Task: estimate the RPBE//rev-vdW-DF2 result for the surface reaction N2H4* + Cl* ⟶ NH2NH* + HCl* on the Hf/N-terminated HfN(100) slab (remark: the program warned about an electronic state; freeing the products takes more than this barrier; probably too high; only an estimate, as no saddle converged; a reactant or product has no intact minimum).
Answer: activation barrier from the separately adsorbed reactants 1.76 eV

Q: What does r2SCAN+rVV10//rev-vdW-DF2 give for the reaction CH3N(C)CH2CNCH* + O* → CH3N(C)CH2CNC* + OH* on Ni(111) (remark: the same calculation in rev-vdW-DF2 missed its lab check)?
A: The activation barrier from the separately adsorbed reactants is 1.21 eV.

Task: estimate the rev-vdW-DF2 result for the reaction CCHCHCHCHC* + O* → CCHCHCCHC* + OH* on Ru(10-11) (remark: this method missed its lab check).
Answer: activation barrier from the separately adsorbed reactants 1.38 eV

Task: estimate the rev-vdW-DF2 result for the CH3C(O)2CHC(CH3)O* + O* → CH3C(O)2CHC(CH2)O* + OH* step on the (110) surface of Mo (remark: this method missed its lab check; the barrier may be too low, as DFT didn't follow the whole path).
Answer: activation barrier from the separately adsorbed reactants 1.28 eV

Task: estimate the optB88-vdW//rev-vdW-DF2 result for the reaction Cu(dmap)2* + O* → Cu(CH3N(CH3)CH2C(CH3)O)(dmap)* + OH* on Cu(111) (dmap: 1-dimethylamino-2-propoxide) (remark: the same calculation in rev-vdW-DF2 missed its lab check).
Answer: activation barrier from the separately adsorbed reactants 0.86 eV

Q: What does RPBE//rev-vdW-DF2 give for the reaction H2* + Br* → HBr* + H* on Al-terminated Al3Ti(110) (remark: DFT didn't follow the whole path)?
A: The activation barrier from the separately adsorbed reactants is 1.47 eV.

Task: estimate the r2SCAN+rVV10//rev-vdW-DF2 result for the elementary step AlCl3* + ScCl3* → AlCl4* + ScCl2* on Al/Sc-terminated Al3Sc(111) (remark: the same calculation in rev-vdW-DF2 missed its lab check; only an estimate, as no saddle converged; further bonds break past the saddle; the top lies below the separated reactants or products).
Answer: activation barrier from the separately adsorbed reactants 0.41 eV

Task: estimate the r2SCAN+rVV10//rev-vdW-DF2 result for the reaction Al(CH3CH(CH2)CH3)* + H* → Al* + CH3CH(CH3)CH3* on Al-terminated RuAl(100) (remark: the same calculation in rev-vdW-DF2 missed its lab check; a lower minimum lies just before the saddle).
Answer: activation barrier from the separately adsorbed reactants 1.31 eV

Task: estimate the RPBE//rev-vdW-DF2 result for the surface step WO2Cl2* + SiI3* → WO2Cl* + SiClI3* on the silicon-terminated (112) face of tetragonal WSi2 (remark: only an estimate, as no saddle converged; further bonds break past the saddle).
Answer: activation barrier from the separately adsorbed reactants 1.53 eV

Task: estimate the RPBE//rev-vdW-DF2 result for the CH3CH* + O* → CH2CH* + OH* step on the (211) surface of Ir.
Answer: activation barrier from the separately adsorbed reactants 1.83 eV

Q: What does r2SCAN+rVV10//rev-vdW-DF2 give for the surface reaction TiI4* + SiH3* ⟶ TiI3* + SiH3I* on the Si-terminated C54-TiSi2(111) slab (remark: the same calculation in rev-vdW-DF2 missed its lab check)?
A: The activation barrier from the separately adsorbed reactants is 0.41 eV.

Task: estimate the optB88-vdW//rev-vdW-DF2 result for the elementary step IrCl(CO)3* + AlI3* → Ir(CO)3* + AlClI3* on Al/Ir-terminated IrAl(110) (remark: the same calculation in rev-vdW-DF2 missed its lab check; the barrier may be far too high, as the path may not begin at the reactant's lowest pose; only an estimate, as no saddle converged).
Answer: activation barrier from the separately adsorbed reactants 0.68 eV

Task: estimate the r2SCAN+rVV10//rev-vdW-DF2 result for the CHCHCHCO* + O* → CCHCHCO* + OH* step on the (111) surface of Rh (remark: the same calculation in rev-vdW-DF2 missed its lab check; the slab's lower magnetic state isn't used).
Answer: activation barrier from the separately adsorbed reactants 1.36 eV

Q: What does r2SCAN+rVV10//rev-vdW-DF2 give for the step in which adsorbed CoCl2 and adsorbed SiH3 react to give adsorbed CoCl and adsorbed SiH3Cl on Si-terminated CoSi2(111) (remark: the same calculation in rev-vdW-DF2 missed its lab check; only an estimate, as no saddle converged; further bonds break past the saddle; the top lies below the separated reactants or products)?
A: The activation barrier from the separately adsorbed reactants is 0.30 eV.

Q: What does RPBE//rev-vdW-DF2 give for the conversion of Ta(CH3O)(NH)* + H* to Ta(NH)* + CH3OH* on the N termination of ε-TaN(10-11) (remark: only an estimate, as no saddle converged)?
A: The activation barrier from the separately adsorbed reactants is 2.85 eV.

Task: estimate the r2SCAN+rVV10//rev-vdW-DF2 result for the reaction Al(N(CH3)2)2* + TiI4* → Al(N(CH3)2)2I* + TiI3* on Al-terminated γ-TiAl(110) (remark: the same calculation in rev-vdW-DF2 missed its lab check; the energy of spin polarization is rev-vdW-DF2's; an adsorbed state has a lower form, perhaps behind a barrier; the program warned about an electronic state; close to its periodic image, so may depend on the cell's size; a lower minimum lies just before the saddle; the slab's lower magnetic state isn't used; the top lies below the separated reactants or products).
Answer: activation barrier from the separately adsorbed reactants -1.47 eV

Q: What does optB88-vdW//rev-vdW-DF2 give for the reaction Al(CH3CH(CH2)CH3)2* + TaCl5* → Al(CH3CH(CH2)CH3)2Cl* + TaCl4* on Al-terminated Al3Ta(110) (remark: the same calculation in rev-vdW-DF2 missed its lab check; a lower minimum lies just before the saddle)?
A: The activation barrier from the separately adsorbed reactants is 0.08 eV.

Q: What does optB88-vdW//rev-vdW-DF2 give for the elementary step Al(C2H5)3* + RhCl(CO)2* → Al(C2H5)3Cl* + Rh(CO)2* on Al/Rh-terminated RhAl(110) (remark: the same calculation in rev-vdW-DF2 missed its lab check; a lower path, on which other bonds change too, may exist)?
A: The activation barrier from the separately adsorbed reactants is 0.31 eV.

Task: estimate the RPBE//rev-vdW-DF2 result for the reaction Si2H6* + Cl* → SiH3SiH2* + HCl* on Mo/Si-terminated tetragonal MoSi2(110) (remark: an adsorbate has partly split).
Answer: activation barrier from the separately adsorbed reactants 1.13 eV

Task: estimate the RPBE//rev-vdW-DF2 result for the surface reaction TiNI2* + H* ⟶ TiNI* + HI* on the N/Ti-terminated TiN(100) slab (remark: only an estimate, as no saddle converged).
Answer: activation barrier from the separately adsorbed reactants 2.18 eV

Q: What does r2SCAN+rVV10//rev-vdW-DF2 give for the reaction Mo(N(CH3)2)* + H* → Mo* + HN(CH3)2* on Mo/N-terminated β-Mo2N(001) (remark: the same calculation in rev-vdW-DF2 missed its lab check; the saddle is only one stage's, and another may be higher; DFT didn't follow the whole path)?
A: The activation barrier from the separately adsorbed reactants is 1.34 eV.

Task: estimate the r2SCAN+rVV10//rev-vdW-DF2 result for the reaction of adsorbed SiF with adsorbed H to give adsorbed HF and adsorbed Si on the (111) surface of NiSi terminated by both Ni and Si (remark: the same calculation in rev-vdW-DF2 missed its lab check).
Answer: activation barrier from the separately adsorbed reactants 2.41 eV

Task: estimate the rev-vdW-DF2 result for the formation of Al(N(CH3)2)3I* and Cu* from Al(N(CH3)2)3* and CuI* on the Al-terminated (001) facet of θ-phase CuAl2 (remark: this method missed its lab check; the saddle is only one stage's, and another may be higher; DFT didn't follow the whole path).
Answer: activation barrier from the separately adsorbed reactants 1.30 eV

Task: estimate the RPBE//rev-vdW-DF2 result for the elementary step AlH(CH3)2* + CoCl2* → AlH(CH3)2Cl* + CoCl* on Al/Co-terminated CoAl(110) (remark: the program warned about an electronic state; close to its periodic image, so may depend on the cell's size; only an estimate, as no saddle converged; further bonds break past the saddle).
Answer: activation barrier from the separately adsorbed reactants 0.25 eV

Q: What does RPBE//rev-vdW-DF2 give for the reaction Al(CH3)* + H* → Al* + CH4* on Co(0001)?
A: The activation barrier from the separately adsorbed reactants is 2.06 eV.

Task: estimate the RPBE//rev-vdW-DF2 result for the reaction RhCl(CO)2* + Si* → Rh(CO)2* + SiCl* on Si-terminated MnP-type RhSi(011) (axes b < a < c).
Answer: activation barrier from the separately adsorbed reactants 0.52 eV

Task: estimate the rev-vdW-DF2 result for the reaction H2O* + Cl* → HCl* + OH* on Ru/Si-terminated CsCl-type RuSi(110) (remark: this method missed its lab check).
Answer: activation barrier from the separately adsorbed reactants 0.59 eV